DFT results

Calculations on glassy As13Sb32Te55 with r2SCAN+rVV10 (remark: a learned potential made the glass) yield a density of 5.77 g/cm³. Calculations on amorphous Zn80Ge20 oxide with r2SCAN+rVV10 (remark: a learned potential made the glass) yield a harmonic heat capacity (500 K) of 0.575 J/(g K) and a harmonic heat capacity (600 K) of 0.593 J/(g K). Calculations on amorphous Ge30Sb15Se37Te18 with r2SCAN+rVV10 (remark: a learned potential made the glass) yield a density of 5.093 g/cm³, a Young's modulus of 23.176 GPa, a mean coordination of 2.773, a mean bond length of 2.591 Å and a formation energy of -0.090 eV/atom. With r2SCAN+rVV10, we obtain for glassy La0.95Zr0.05O1.525 (remark: a learned potential made the glass) a mean Born charge (La) of 4.04 e, a mean Born charge (O) of -2.67 e and a mean Born charge (Zr) of 4.62 e. With r²SCAN, we obtain for amorphous Ta46Ti44Ni10 (remark: a learned potential made the glass; some cells are partly ordered; this method failed its lab check) a total thermal conductivity (100 K) of 1.95 W/(m K), a total thermal conductivity (150 K) of 2.79 W/(m K), a total thermal conductivity (200 K) of 3.61 W/(m K), a total thermal conductivity (250 K) of 4.42 W/(m K), a total thermal conductivity (400 K) of 6.85 W/(m K) and a total thermal conductivity (500 K) of 8.48 W/(m K). With r2SCAN+rVV10, we obtain for glassy Ge34Se42Te24 (remark: a learned potential made the glass) a mean Born charge (Ge) of 2.33 e, a mean Born charge (Se) of -1.50 e and a mean Born charge (Te) of -0.64 e. Calculations on amorphous W40Ni30P20B10 with r²SCAN (remark: a learned potential made the glass) yield a harmonic heat capacity (100 K) of 0.132 J/(g K), a harmonic heat capacity (150 K) of 0.174 J/(g K), a harmonic heat capacity (200 K) of 0.198 J/(g K), a harmonic heat capacity (250 K) of 0.214 J/(g K), a harmonic heat capacity (300 K) of 0.224 J/(g K) and a harmonic heat capacity (400 K) of 0.235 J/(g K). With HSE06, we obtain for interstitial Na in amorphous ZrSiO4 (remark: this method failed its lab check; a learned potential made the glass; the carrier often lies away from the defect) a standard deviation over sites of the transition level above valence band (+1/0) of 0.22 eV. Calculations on glassy Hf0.62Si0.38OxNy (N/(N+O) = 0.41) with r2SCAN+rVV10 (remark: a learned potential made the glass; this method failed its lab check; its conductivities tend to be low) yield a Allen-Feldman thermal conductivity (100 K) of 0.331 W/(m K), a Allen-Feldman thermal conductivity (150 K) of 0.461 W/(m K), a Allen-Feldman thermal conductivity (200 K) of 0.564 W/(m K), a Allen-Feldman thermal conductivity (250 K) of 0.643 W/(m K), a Allen-Feldman thermal conductivity (400 K) of 0.783 W/(m K) and a Allen-Feldman thermal conductivity (500 K) of 0.831 W/(m K). With r²SCAN, we obtain for amorphous Hf49Y40La11 oxide (remark: a learned potential made the glass) a static dielectric constant of 19.572. Calculations on glassy Ta0.84W0.16O2.58 with r2SCAN+rVV10 (remark: a learned potential made the glass) yield a mean Born charge (O) of -2.45 e, a mean Born charge (Ta) of 6.32 e and a mean Born charge (W) of 6.03 e. Calculations on amorphous Ti66La34 oxide with r2SCAN+rVV10 (remark: a learned potential made the glass; this method failed its lab check; its conductivities tend to be low) yield a Allen-Feldman thermal conductivity (100 K) of 0.423 W/(m K), a Allen-Feldman thermal conductivity (150 K) of 0.601 W/(m K), a Allen-Feldman thermal conductivity (200 K) of 0.731 W/(m K), a Allen-Feldman thermal conductivity (250 K) of 0.824 W/(m K), a Allen-Feldman thermal conductivity (400 K) of 0.975 W/(m K) and a Allen-Feldman thermal conductivity (500 K) of 1.02 W/(m K). Calculations on glassy Zr0.9Ta0.1O2.05 with r2SCAN+rVV10 (remark: a learned potential made the glass) yield a density of 5.78 g/cm³. With r²SCAN, we obtain for glassy Al0.5Si0.5OxNy (N/(N+O) = 0.27) (remark: a learned potential made the glass) a formation energy of -2.434 eV/atom. With HSE06, we obtain for a chlorine interstitial in glassy Hf0.3333O0.6667 (averaged over sites) (remark: this method missed its lab check; a learned potential made the glass) a vertical level above valence band (charge +1 to 0) of 5.38 eV, a vertical level below conduction band (charge +1 to 0) of 0.24 eV, a vertical level above valence band (charge 0 to -1) of 2.86 eV and a vertical level below conduction band (charge 0 to -1) of 2.73 eV. Calculations on non-crystalline B10Fe63Pt15Si12 with r²SCAN (remark: a learned potential made the glass) yield a density of 9.49 g/cm³.